DFT results

## InGaZnO<sub>4</sub> in the amorphous phase, O atom (bonded to 2 In and 2 Zn; 2.98 Å from the defect) at interstitial H (charge -1; as H on metal; nearest metals In at 1.9 Å, Zn at 2.1 Å, Ga at 2.1 Å, Zn at 2.3 Å and In at 3.1 Å)
r2SCAN meta-GGA results
remark: not checked against measurements; a learned potential made the glass; usually not the lowest form at this charge; without the cell's charged background, about 0.2 eV higher per unit of positive charge; with the core hole its sign may differ
initial-state O 1s binding-energy shift (relative to its element's mean in the defect-free film): 0.22 eV
initial-state O 1s binding-energy shift (relative to the same atom without the defect): -0.14 eV